DFT results

Crystal & Space group & System & Functional & Remark & Result \\
\hline
ZrMoGe & Pnma & - & vdW-DF2 & - & N(E) within ~0.4 eV of EF 0.498 states/eV per atom \\
Cu3AsS4 & P-43m & Mg substituting for As, 1 in 4 & DFT-PBEsol & - & N(E) within ~0.4 eV of EF 0.465 states/eV per atom \\
L12 CoPt3 & - & zirconium dopant on a platinum site (Zr(Pt)), on 1 of 24 sublattice sites & DFT (r2SCAN) & - & N(E) within ~0.4 eV of EF 0.769 states/eV per atom; spin polarization near the Fermi level -28.10 %; total magnetic moment per cell 22.77 μB; highest spin moment of any atom 2.275 μB \\
Pd2Se3SnTe3 & Cm & neutral vacancy on the tellurium sublattice (V(Te)) (5-fold site), 27-site supercell & MS-B86bl & - & N(E) within ~0.4 eV of EF 0.461 states/eV per atom \\
BW & C2/c & - & rev-vdW-DF2 & - & N(E) within ~0.4 eV of EF 0.381 states/eV per atom \\
Mo2S8VZr & Imm2 & tungsten dopant on a molybdenum site (W(Mo)), on 1 of 4 sublattice sites & DFT (r2SCAN) & - & N(E) within ~0.4 eV of EF 0.184 states/eV per atom; spin polarization near the Fermi level 61.20 %; total magnetic moment per cell 2.291 μB; highest spin moment of any atom 1.004 μB \\
AsMgRu & P4/nmm & cobalt dopant on a ruthenium site (Co(Ru)), on 1 of 8 sublattice sites & DFT-PBEsol & - & N(E) within ~0.4 eV of EF 0.529 states/eV per atom \\
CaNi2Zn3 & P6/mmm & copper dopant on a nickel site (Cu(Ni)), on 1 of 12 sublattice sites & hybrid DFT (HSE06) & - & N(E) within ~0.4 eV of EF 0.365 states/eV per atom \\
GdH3 & P-3c1 & neutral Li interstitial, 24-atom cell & hybrid DFT (HSE06) & - & N(E) within ~0.4 eV of EF 0.068 states/eV per atom; total magnetic moment per cell 42.44 μB; highest spin moment of any atom 6.907 μB \\
Ca2IrPt3Al4 & C222 & Ga substituting for Al (site 1 of 3), 1 in 12 & hybrid DFT (HSE06) & - & N(E) within ~0.4 eV of EF 0.321 states/eV per atom \\
AgCuIn4 & Fmmm & zinc dopant on a copper site (Zn(Cu)), on 1 of 4 sublattice sites & vdW-DF & doubtful: the average over energy may be far from the value at the Fermi level itself, and can even change the other way & N(E) within ~0.4 eV of EF 0.357 states/eV per atom \\
AsIn6Sb5 & P4mm & neutral vacancy on the indium sublattice (V(In)) (next to 2 In and 4 Sb), 24-site supercell & DFT-PBEsol & - & N(E) within ~0.4 eV of EF 0.412 states/eV per atom \\